Within EAM (force field), intermetallic Ti5MoCu2 (space group I4/mmm, #139) is found to have a bulk modulus of 118 GPa.